Computed values

1. cubic AlF₆LiRb₂ (No. 225): Slack's formula on r2SCAN's elastic constants phonon thermal conductivity at T = 300 K (Slack model) 0.8 W m-1 K-1
2. Na3Ni4O8 (P2/m): r2SCAN+U (remark: the magnetic order is undecided) magnetic moment per atom 0.1 μB per atom
3. Na2HgS2 (C2/m): DFT-r2SCAN mean atomic volume 25 Å³/atom
4. monoclinic H₂MnNa₂O (No. 9): DFT-r2SCAN magnetic moment per atom 0.0 μB per atom
5. monoclinic K₂Se₄Si (No. 12): r2SCAN+rVV10 magnetic moment per atom 0.0 μB per atom
6. orthorhombic As₂K₂Ni (No. 63): mBJ calculated TB-mBJ direct–fundamental bandgap difference ΔEg 0.06 eV
7. monoclinic CuF₅K₃ (No. 15): the learned potential PET-MAD, at its own relaxed structure and not DFT's volume after relaxation with a machine learning potential 16.95 Å³/atom, E_f (MLIP energies, MLIP-relaxed geometries) -2.542 eV per atom, MLIP energy above competing phases (MLIP-relaxed structures) 79 meV/atom
8. orthorhombic rubidium tribromoplumbate (RbPbBr₃) (No. 62): DFT-HSE06 calculated direct band gap 4.29 eV